Calculated properties

When the aqueous conversion of [Ga(C3H4N2)2(OH)(H2O)3]²⁺ (octahedral, singlet, ligand bound by 2 ring N, protonated at ring N ×2) to [Ga(C3H4N2)2(OH)(H2O)]²⁺ (tetrahedral, singlet, ligand bound by 2 ring N, protonated at ring N ×2) (balanced by liquid water; ligand, in any protonation state: imidazole) is calculated with LC-ωPBE-D3(BJ)/SMD//B3LYP-D4 with no outer waters (remark: not checked against measurements), the change in standard Gibbs free energy at 25 °C is -1.2 kJ/mol. When CH3NCH2 adsorbed on Al-terminated D023-ZrAl3(110) is calculated with r²SCAN+rVV10//rev-vdW-DF2 (remark: the same calculation in rev-vdW-DF2 missed its lab check), the adsorption energy ΔE<sub>ads</sub> (exothermic negative) is -1.68 eV and the formation energy taking CH<sub>4</sub>(g), NH<sub>3</sub>(g) and H<sub>2</sub>(g) as reference states is 1.81 eV. We ran DFT-r2SCAN on a Ga atom (bonded to 4 O at 1.83 to 1.89 Å) (the lower in coupling of 2 such) in amorphous In-Ga-Zn-O (In:Ga:Zn = 2:3:1) (defect-free, quenched sample 7) (remark: such values missed their lab check; a learned potential made the glass) and found that its gallium-71 quadrupolar coupling C_Q is 16.4 MHz and its η<sub>Q</sub> is 0.75. When an O atom (bonded to 1 In and 3 Zn; 3.34 Å from the defect) at an O vacancy with one H 4.4 Å away (charge +1; as H on metal; the missing O was bonded to 2 Ga and 1 Zn; the metals nearest to the vacant site are Ga at 1.8 Å, Ga at 2.0 Å, Zn at 2.7 Å, Zn at 2.9 Å and Zn at 3.2 Å) in amorphous InGaZnO4 (cooled at 3 K/ps) is calculated with HSE06 on r²SCAN geometries (remark: such values missed their lab check; a learned potential made the glass), the NQCC C_Q for ¹⁷O is 0.89 MHz.